When an O atom (neighbours Ga at 1.78 Å (which has 4 O), In at 1.98 Å (4 O); 3.89 Å from the defect) at an O vacancy (charge +2; the missing O was bonded to 3 In and 1 Zn; nearest metals In at 2.2 Å, In at 2.4 Å, In at 2.8 Å, In at 3.3 Å and Zn at 3.5 Å) in low-density non-crystalline InGaZnO<sub>4</sub> (mass density 5.53 g/cm³) is calculated with DFT (r2SCAN) (remark: not checked against measurements; a learned potential made the glass; includes a lasting rearrangement of the glass; without the cell's charged background, about 0.2 eV higher per unit of positive charge; with the core hole its sign may differ), the initial-state ΔBE(O 1s) vs. the O mean in the defect-free film is -0.67 eV and the O 1s BE shift (initial state only, same atom, defective minus pristine) is -0.65 eV.